## Ir2PtNiGe4 (Pm)
PBE results
mean bond length between the Ge site and its 8 nearest neighbours: 2.655 Å